Computed values

Compound, Symmetry, System, Theory, Remark, Theoretical band gap [eV]
IrCo2Ni, Pmmm, "(110) surface, 8.4 Å film", DFT (PBE), not the ground state, 0.00
Ga5InP6, "Cm, #8", -, DFT (r2SCAN), -, 1.83